DFT results

[DFT-PBEsol] Sb₄GaPAs₄ (No. 160): N(E) within ~0.2 eV of EF = 0.223 states/eV per atom
[DFT (LDA)] CaZnSn (No. 186): N(E) within ~0.2 eV of EF = 0.114 states/eV per atom
[rev-vdW-DF2] niobium(IV) selenide (No. 194): N(E) within ~0.2 eV of EF = 0.603 states/eV per atom
[BEEF-vdW] ScNb₂Al (No. 123) (remark: doubtful: the average over energy may be far from the value at the Fermi level itself, and can even change the other way): N(E) within ~0.2 eV of EF = 0.784 states/eV per atom